DFT results

## HfSSe [No. 156], 2D form, layer count 4
PBE+D3(BJ) results
remark: doubtful
ionization potential (IP): 5.59 eV